Computed values

- Ga5PtHf (space group P4/mmm, no. 123): r²SCAN elastic constant C11 171 GPa, elastic constant C12 72.7 GPa, elastic constant C13 94.0 GPa, elastic constant C33 187 GPa, elastic constant C44 29.6 GPa, elastic constant C66 29.8 GPa
- MgPd6Cu (space group P4/mmm): r²SCAN elastic constant C11 189 GPa, elastic constant C12 145 GPa, elastic constant C13 144 GPa, elastic constant C33 192 GPa, elastic constant C44 67.3 GPa, elastic constant C66 66.1 GPa
- Cu6ZrY2 (space group P6/mmm, no. 191): r²SCAN elastic constant C11 156 GPa, elastic constant C12 111 GPa, elastic constant C13 74.1 GPa, elastic constant C33 98.6 GPa, elastic constant C44 20.3 GPa
- La2Ru2CP2 (space group C2/m): r²SCAN elastic constant C44 82.5 GPa, elastic constant C55 49.8 GPa, elastic constant C66 55.3 GPa, elastic constant C15 -4.1 GPa, elastic constant C25 13.7 GPa, elastic constant C35 -14.0 GPa
- SmKGeSe4 (space group P21, no. 4): r2SCAN+rVV10 elastic constant C44 9.9 GPa, elastic constant C55 13.4 GPa, elastic constant C66 14.8 GPa, elastic constant C15 -8.1 GPa, elastic constant C25 0.4 GPa, elastic constant C35 2.2 GPa
- Au2PtLa (space group C2/c, no. 15): r²SCAN (remark: elastically unstable) elastic constant C46 33.0 GPa
- InAuPdZr (space group F-43m, no. 216): r²SCAN elastic constant C11 155 GPa, elastic constant C12 141 GPa, elastic constant C44 64.3 GPa
- Ta3Bi7O18 (space group P1, no. 1): r²SCAN elastic constant C24 0.5 GPa, elastic constant C25 19.4 GPa, elastic constant C26 -1.3 GPa, elastic constant C34 4.4 GPa, elastic constant C35 30.7 GPa, elastic constant C36 0.0 GPa
- CoFeP (space group Pnma, no. 62): r²SCAN elastic constant C44 125 GPa, elastic constant C55 100 GPa, elastic constant C66 137 GPa
- Cu2TiSi2 (space group I4/mmm, no. 139): r²SCAN elastic constant C11 194 GPa, elastic constant C12 121 GPa, elastic constant C13 119 GPa, elastic constant C33 268 GPa, elastic constant C44 63.4 GPa, elastic constant C66 72.9 GPa
- InY6As2Se3 (space group C2/m, no. 12): r2SCAN+rVV10 elastic constant C46 -12.4 GPa
- Ir2La4Se (space group R-3m, no. 166): r2SCAN+rVV10 elastic constant C11 97.8 GPa, elastic constant C12 35.1 GPa, elastic constant C13 27.4 GPa, elastic constant C33 51.6 GPa, elastic constant C44 18.4 GPa, elastic constant C14 8.3 GPa